Calculated properties

Task: estimate the DFT-r2SCAN result for Na4In3AsS8 [R-3m].
Answer: m_e* in the ab plane 0.38 mₑ and m_e*[001] 0.67 mₑ

Task: estimate the DFT-r2SCAN result for TaMoC [C2/m].
Answer: magnitude of the Mo quadrupole coupling constant 1.82 MHz, max. NQR freq. (Mo) 0.524 MHz, electric field gradient (EFG) V_zz at carbon nuclei -0.21 ×10²¹ V/m² and EFG asymmetry parameter η at the C site 0.66